Computed values

slab model of the orthorhombic Pca21 ZrO₂ (010) surface (free-standing, 8 cation layers), polar axis along c, 2 H₂O adsorbed on each surface per 27 Å² cell | r2SCAN+rVV10 (remark: not checked against measurements) | average surface M–O_4c bond length: 2.18 Å | mean Bader charge of 4-coordinate oxygen at the surface: -1.35 e | average M–OH bond length for surface OH coordinated to 1 cation: 2.00 Å | mean Bader charge q_B of surface OH ligands bound to 1 metal centre: -0.66 e | mean d(M–OH) for surface OH bonded to 2 cations: 2.17 Å | average Bader charge of surface OH bonded to 2 cations: -0.69 e